Calculated properties

KSb2 (Fd-3m) by DFT (r2SCAN) → bulk elastic modulus 36 GPa
In3Ga3NSb5 (Cm) by PET-OMAD-S (machine-learned potential) → bulk elastic modulus 51 GPa
L12 Ir3Ta by PET-OMAD-S (machine-learned potential) → bulk elastic modulus 323 GPa
TiTaW2 (P4/mmm) by EAM (force field) → bulk elastic modulus 219 GPa